Computed values

Within r2SCAN meta-GGA, the Rb-In compound RbIn2 (#221) is found to have a density of 4.08 g/cm³, an energy above competing phases of 42 meV/atom, a cohesive energy of 2.07 eV/atom and a states at Fermi level of 0.39 per eV per atom.
Within r2SCAN+D4, Au3AsSe4 (#121) is found to have a density of 8.06 g/cm³, an energy above competing phases of 215 meV/atom and a states at Fermi level of 0.32 per eV per atom.
the Lu-Fe compound LuFe (#63) was studied in r2SCAN meta-GGA, where its density equals 9.58 g/cm³, its energy above competing phases equals 116 meV/atom, its cohesive energy equals 4.43 eV/atom and its states at Fermi level equals 0.76 per eV per atom.
monoclinic HfO2 (#14) was studied in r2SCAN meta-GGA, where its density equals 10.10 g/cm³ and its cohesive energy equals 7.82 eV/atom. Measurements on it find a density of 10.108 g/cm³ (monoclinic, baddeleyite type, 298 K, X-ray density) and a cohesive energy of 7.81 eV per atom (monoclinic, atomization enthalpy at 298 K, thermochemical cycle).